compound  case  method  result
CF$_2$C(O)O* on Cu(111)  -  rev-vdW-DF2  shortest bond from adsorbate O to surface Cu 2.00 Å; shortest bond from adsorbate C to surface Cu 2.04 Å; O-C bond length within the adsorbate 1.27 Å; C-C bond length within the adsorbate 1.53 Å; longest C-F bond length within the adsorbate 1.37 Å
iPrOH adsorbed on bare Cu2O(111)  coverage 0.81 per nm², intact  r2SCAN+rVV10  shortest bond from adsorbate O to surface Cu 1.91 Å; shortest hydrogen bond (O-H···O, from the adsorbate's H to the acceptor) 1.88 Å; largest change in C-O bond length on adsorption 0.031 Å; largest change in O-H bond length on adsorption 0.024 Å